DFT results

ferropseudobrookite (FeTi2O5) by r2SCAN+U → gap slope with pressure -5.8 meV/GPa, calculated gap slope with log volume 1.07 eV, calculated least direct gap slope with log volume 0.71 eV, log moment slope with log volume 0.03, hydrostatic bulk modulus 184 GPa
GeS (P4/m) by r2SCAN+rVV10 → gap slope with pressure -289 meV/GPa, calculated gap slope with log volume 3.94 eV, calculated least direct gap slope with log volume 1.83 eV, hydrostatic bulk modulus 13.6 GPa [lab value: GeS (alpha-SnS type, Pnma): bulk modulus = 40.7 GPa]